First-principles data

Task: estimate the PET-OMat-S (machine-learned potential) result for InAl4Sb5 in Cm.
Answer: Voigt–Reuss–Hill shear modulus 25.11 GPa and aggregate Young's modulus Y (VRH) 63.64 GPa

Task: estimate the MACE-MPA-0 (machine-learned potential) result for AuCu3-type In3Y in No. 221.
Answer: vL (polycrystal) 3.682 km s⁻¹, polycrystalline transverse sound velocity 2.110 km s⁻¹ and Debye temperature from elastic constants 238.3 K

Q: What does mBJ give for BiNbO6Pb2 in No. 25 (at 4 GPa)?
A: The theoretical direct band gap is 2.017 eV.

Q: What does PET-MAD-S 1.6 (machine-learned potential) give for CHf4N3 in No. 221?
A: The compression modulus is 247 GPa.

Task: estimate the LDA result for BInN2 in No. 115 (+0.5% uniaxial strain along [110]).
Answer: theoretical energy gap 0.92 eV

Task: estimate the GGA-PBE result for a 2D sheet of nickelous bromide (+2% uniaxial strain in its plane, at right angles to a shortest lattice vector, other dimensions held).
Answer: ionization potential (IP) 5.89 eV

Q: What does GGA-PBEsol give for CoHfPtSi2 in No. 119?
A: The mean atomic volume is 14.3 Å^3/atom.

Task: estimate the r2SCAN+rVV10 result for silver iron oxide in No. 63 (+2% uniaxial strain along [100]).
Answer: maximum local spin moment 3.908 μB

Task: estimate the GGA-PBEsol result for AlSe4V in No. 82.
Answer: mean atomic volume 25.2 Å^3/atom

Task: estimate the PBE+D3(BJ) result for CuO2Sn in No. 99 (remark: doubtful: it relaxed to a cell whose proportions differ from the given one's by over 8%).
Answer: D(E) averaged from about 0.2 eV below to about 0.2 eV above EF 0.440 states/eV per atom and avg. Fermi velocity vF 3.328 10⁵ m/s

Task: estimate the LDA result for TiMoCN in P3m1 (on the lattice of ZrMoCN).
Answer: D(E) averaged from about 0.2 eV below to about 0.2 eV above EF 0.566 states/eV per atom and avg. Fermi velocity vF 2.691 10⁵ m/s

Task: estimate the GGA-PBE result for ordered W0.5Mo0.5Se2 in No. 187 (remark: doubtful: it includes the strain energy of another functional's geometry).
Answer: E_f -0.61 eV/atom